We ran DFT-PBEsol on Mo2Hf4CN5 in P-3m1, no. 164 and found that its formation energy from the elements is -1.2 eV atom⁻¹.
We ran DFT-PBEsol on TiZrHfS6 in P3m1, no. 156 and found that its formation energy from the elements is -1.2 eV atom⁻¹.
We ran rev-vdW-DF2 on Tl2SbBr in P-6m2 and found that its formation energy from the elements is -0.3 eV atom⁻¹.
When AlInNSb in R3m, no. 160 is calculated with DFT-PBE, the formation energy from the elements is 0.0 eV atom⁻¹.
We ran DFT-PBEsol on Ga4PAs2Sb in R3m and found that its formation energy from the elements is -0.2 eV atom⁻¹.
When ZnHg2S3 in C2, no. 5 is calculated with PBE+D3(BJ), the formation energy from the elements is -0.4 eV atom⁻¹.
When SnLi2CSiO7 in P21/m, no. 11 is calculated with DFT-r2SCAN (remark: doubtful: it includes the strain energy of another functional's geometry), the formation energy from the elements is -2.2 eV atom⁻¹.
We ran PW91 on SrPbTiSnO6 in Pmmm and found that its formation energy from the elements is -2.3 eV atom⁻¹.
We ran r2SCAN+rVV10 on RePtSe2Te2 in Pm, no. 6 and found that its formation energy from the elements is -0.1 eV atom⁻¹.
When ordered Ge0.5Si0.5C in R3m, no. 160 is calculated with DFT-PBEsol, the formation energy from the elements is 0.1 eV atom⁻¹.
When NbSiC2 in Cm, no. 8 is calculated with DFT (LDA), the formation energy from the elements is 0.0 eV atom⁻¹.
When Sc5Zr3Si8 in C2, no. 5 is calculated with vdW-DF-cx (remark: doubtful: it includes the strain energy of another functional's geometry), the formation energy from the elements is -0.9 eV atom⁻¹.
We ran MACE-MPA-0 (machine-learned potential) on Sn2Fe3Ti3 in P-6m2, no. 187 and found that its formation energy from the elements is -0.1 eV atom⁻¹.
We ran DFT-PBEsol on GeSi3O8 in P3 and found that its formation energy from the elements is -2.5 eV atom⁻¹.
When TaW2 in Fmmm, no. 69 is calculated with DFT (LDA) (remark: doubtful: it includes the strain energy of another functional's geometry), the formation energy from the elements is 0.0 eV atom⁻¹.
We ran PBE+D2 on RhCu in Pmma (remark: doubtful: it includes the strain energy of another functional's geometry) and found that its formation energy from the elements is 0.1 eV atom⁻¹.